Simulation summary

Si(ads) on the Ir (100) facet, 1.7 Si atoms per nm², energetically preferred site
functional: rev-vdW-DF2
remark: the real surface reconstructs, unlike this one
vibrational frequency of Si in the fixed host (lowest of three modes): 273 cm⁻¹
vibrational frequency of Si in the fixed host (middle of three modes): 274 cm⁻¹
vibrational frequency of Si in the fixed host (highest of three modes): 296 cm⁻¹

Si(ads) on the Al (111) facet, 2.0 Si atoms per nm², energetically preferred site
functional: rev-vdW-DF2
vibrational frequency of Si in the fixed host (lowest of three modes): 173 cm⁻¹
vibrational frequency of Si in the fixed host (middle of three modes): 178 cm⁻¹
vibrational frequency of Si in the fixed host (highest of three modes): 275 cm⁻¹